Germanium dissolved at low concentration in beta-Nb2C was studied in DFT-r2SCAN, where its solution energy of Ge on the Nb site equals 3.11 eV, its enthalpy of solution of Ge substituting for Nb at the solubility limit equals 4.36 eV and its misfit volume of substitutional germanium on the niobium sublattice equals -0.6 Å3.